Computed values

According to r2SCAN meta-GGA, the orthorhombic Li5NBr2(011) surface in Immm, orthorhombic (terminated by LiBr over Li) has an empty surface states below conduction bottom of 0.29 eV and a tensile surface stress averaged over directions of 0.2 N/m. At the r2SCAN+U level, the orthorhombic Ni4Nb2O9(100) surface in Pbcn, orthorhombic (terminated by Ni2O2 over O) shows an empty surface states below conduction bottom of 0.52 eV and a tensile surface stress averaged over directions of 0.0 N/m. According to r2SCAN meta-GGA, the triclinic BaCuP2O7(001) surface in P-1, triclinic (terminated by CuPO3 over O) has an empty surface states below conduction bottom of 0.21 eV and a tensile surface stress averaged over directions of -0.1 N/m. At the r2SCAN+rVV10 level, the (110) surface of Sr2CaSbN in P4/mmm (ending in half a plane of Sr over CaSbN) (remark: The ionisation energy lies outside the usual range, so it may be wrong) shows an empty surface states below conduction bottom of 0.28 eV and a tensile surface stress averaged over directions of 0.6 N/m. According to r2SCAN+U, the monoclinic SnMoF5(010) surface in C2/c, monoclinic (terminated by Sn over 2 F, F, 2 F and 2 Mo) has an empty surface states below conduction bottom of 0.12 eV and a tensile surface stress averaged over directions of 0.1 N/m. At the r2SCAN meta-GGA level, the monoclinic AgSiTeO6(110) surface in C2/c, monoclinic (terminated by Si over 2 O (out of TeO2), O, O, Te (out of TeO2) and Ag2O4) shows an empty surface states below conduction bottom of 0.41 eV and a tensile surface stress averaged over directions of -0.4 N/m. According to r2SCAN meta-GGA, the chalcopyrite BeSnAs2(110) surface in I-42d, tetragonal (terminated by As over BeSn) has an empty surface states below conduction bottom of 0.42 eV and a tensile surface stress averaged over directions of 0.5 N/m. According to r2SCAN meta-GGA, the monoclinic Gd2W4O15(001) surface in P21/c, monoclinic (terminated by O over Gd and O) has an empty surface states below conduction bottom of 0.61 eV and a tensile surface stress averaged over directions of -0.3 N/m.